DFT results

SnWO5 (space group C2) by M06-2X -> calculated minimum vertical band gap 7.168 eV
ordered Ba2Cu2Te0.5S0.5Se2 (space group #2) by HSE06 -> calculated minimum vertical band gap 1.813 eV
Y4SiO8 (space group #12) by HSE06 -> calculated minimum vertical band gap 5.217 eV
C6H10Br2N2Pt (space group #14) by LAK -> calculated minimum vertical band gap 3.029 eV
Sc2GeI2 (space group R-3m), on the lattice of Sc2GeAt2 by HSE06+D3(BJ) -> calculated minimum vertical band gap 1.302 eV
Cs2AuBi (space group Cmcm), -3% biaxial strain in the (100) plane by GAM -> calculated minimum vertical band gap 0.778 eV
potassium lanthanum sulfide (KLaS2) (space group #166) by HSE06 -> calculated minimum vertical band gap 3.825 eV, hole effective mass mh* harmonically averaged over directions 0.749 m₀
ordered RbTa0.5Nb0.5O3 (space group #44) by DD-RSH-CAM -> calculated minimum vertical band gap 4.778 eV